Simulation summary

In₁₅FeSe₁₆ (space group P3m1, trigonal)
functional: DFT-LDA
remark: doubtful: the moment doesn't fit the electron count, so bands are partly filled on this k-mesh
largest spin moment on one atom: 3.116 μB

YHfNi (space group P4/nmm, tetragonal)
functional: MACE-MPA-0 (machine-learned potential)
bulk modulus: 79 GPa

CdZn5S5Se (space group R3), neutral Zn-on-Cd antisite, 48-atom cell
functional: HSE06 hybrid DFT
theoretical widest gap near the Fermi level: 2.927 eV
theoretical gap between filled and empty levels: 2.927 eV

CaO2 (space group C2/c)
functional: HISS
theoretical band gap: 6.62 eV

ScCuSe₂, film, in (110) orientation,, slab thickness of about 11 Å, surface indexed in the ordered cell
functional: DFT (PBEsol)
electron affinity: 4.26 eV

ScVFe₄ (space group F4̄3m, cubic), Lu substituting for Sc (Lu_Sc), 1 of 4 replaced
functional: mBEEF
remark: doubtful
density of states within about 0.4 eV of the Fermi level: 0.761 states/eV per atom
spin polarisation near the Fermi level: -44.45 %
net spin moment of the cell: 24.58 μB
largest spin moment on one atom: 2.514 μB

HPbOI (space group Pnma), (010) surface, 6.3 Å film
functional: vdW-DF-C09
theoretical band gap: 2.80 eV

YRu₂GeC (space group Cmcm, orthorhombic)
functional: r2SCAN meta-GGA
energy of formation: -0.59 eV/atom

In7P4Sb3 (space group P1)
functional: r2SCAN meta-GGA
lattice constant a: 4.373 Å
lattice constant b: 9.765 Å
lattice constant c: 10.67 Å

ThCuPO(100) surface (space group P4/nmm, tetragonal), 5.8 Å thin film
functional: HSEsol
remark: doubtful: it includes the strain energy of another functional's geometry
surface energy: 1.79 J/m2

Ba₃In₂BiSb₃ (space group Cm, monoclinic)
functional: r2SCAN meta-GGA
density: 5.962 g/cm³
mean distance to the nearest neighbour: 3.148 Å
lattice constant a: 17.78 Å
lattice constant b: 4.823 Å
lattice constant c: 8.334 Å
β of the conventional cell: 108.6 °

AuCu₅(101̄0) surface (space group P6̄2m, hexagonal), 11.7 Å thin film
functional: r2SCAN+SOC
work function: 4.39 eV

FeRhCu₂(100) surface (space group I4̄m2, tetragonal), 3.7 Å thin film
functional: HSEsol
net moment: 1.09 μB/atom

SrCa₂In₂As₄ (space group C2/m, monoclinic)
functional: DFT (PBEsol)
remark: doubtful: the gap is so narrow that the bands may be inverted
hole mass (harmonic mean over directions): 0.201 m_e

Pt₅Ni₄(110) surface (space group I4/mmm, tetragonal), 11.3 Å thin film
functional: DFT (PBEsol)
net moment: 0.50 μB/atom

TiGeO₄(100) surface (space group I4̄m2, tetragonal), 9.3 Å thin film
functional: HSE06 hybrid DFT
theoretical band gap: 4.17 eV

Hg₂Zn₄S₃Se₃ (space group P1, triclinic), Cd substituting for Zn (Cd_Zn) (site 2 of 4), 1 of 8 replaced
functional: HSE06 hybrid DFT
remark: doubtful: it includes the strain energy of another functional's geometry
substitution energy: 0.25 eV

IrPt₂B₂(100) surface (space group C2/m, monoclinic), 12.1 Å thin film
functional: HSE06 hybrid DFT
density of states within about 0.2 eV of the Fermi level: 0.353 states/eV per atom

La3SnO (space group R-3m), Cl substituting for O, 1 in 7
functional: MACE-MPA-0 (machine-learned potential)
substitution energy: 4.03 eV

PdHg (space group P213), (110) surface, 11.0 Å film
functional: HSE06 hybrid DFT
remark: doubtful: it includes the strain energy of another functional's geometry
surface energy: 0.81 J/m2

Ca₃Sb₂S₄Te₂ (space group R3̄m, rhombohedral)
functional: r2SCAN+D3(BJ)
lattice constant a: 4.077 Å
lattice constant c: 59.87 Å

IrRhCoCu (space group P3m1, trigonal)
functional: HSE06 hybrid DFT
remark: doubtful: it includes the strain energy of another functional's geometry
energy of formation: -0.02 eV/atom

ZnGa₂O₄ (space group Imma, orthorhombic), neutral antisite Ga on the Zn sublattice (Ga_Zn), 28-atom supercell, elemental reference states
functional: PET-OMat-S (machine-learned potential)
defect formation energy: 0.16 eV

ZrPtIn (space group F-43m), (110) surface, 6.7 Å film
functional: HSE06 hybrid DFT
theoretical band gap: 0.00 eV

MnSnSe₄ (space group P2/m, monoclinic), 2D sheet, layer number N = 1
functional: r2SCAN+rVV10
energy of formation: -0.46 eV/atom

La₃ScSn₁₂ (space group P4/mmm, tetragonal), neutral interstitial N atom (Nᵢ), 32-atom supercell, elemental reference states
functional: PET-OMAD-S (machine-learned potential)
defect formation energy: 0.09 eV

Y₂Cu₄AlGe₃ (space group C222, orthorhombic)
functional: HSE06 hybrid DFT
density of states within about 0.4 eV of the Fermi level: 0.259 states/eV per atom

YS₂ (space group C2/m, monoclinic), Zr substituting for Y (Zr_Y), 1 of 8 replaced
functional: OFR2
net spin moment of the cell: 0.999 μB
largest spin moment on one atom: 0.458 μB

Ca₄CuNi (space group Pmn2₁, orthorhombic)
functional: r2SCAN meta-GGA
volume: 29.7 Å³/atom

SnGe6Si (space group I-4), Pb substituting for Ge (site 2 of 3), 1 in 24
functional: evGW0@r2SCAN
theoretical widest gap near the Fermi level: 0.588 eV
theoretical gap between filled and empty levels: 0.588 eV

LaCu₂SnSb (space group P4/nmm, tetragonal)
functional: r2SCAN meta-GGA
energy of formation: -0.60 eV/atom

Ta3Mo5 (space group Im-3m)
functional: HSE06 hybrid DFT
density of states within about 0.4 eV of the Fermi level: 0.491 states/eV per atom